First-principles data

compound	symmetry	method	result
Ba$_3$Gd$_4$O$_9$	R3, #146	r2SCAN	rigidity modulus 44.0 GPa; Young's modulus E 116 GPa; Poisson's ratio (μ) 0.32; density 6.94 g/cm³; bulk modulus under hydrostatic loading 105 GPa; universal anisotropic index 0.32
Co$_2$O$_5$Sr$_2$	Cm, #8	r2SCAN+U	magnetization M 0.00 μB/atom
Na$_4$ScTe$_8$Y$_3$	R$\bar{3}$m, #166	r2SCAN+rVV10	occupied Te 5p band centre relative to the VBM -1.94 eV
Sc2CuGa3	Fmmm	r2SCAN	Re(ε) at 633 nm 0.52; ε$_2$ at 633 nm 16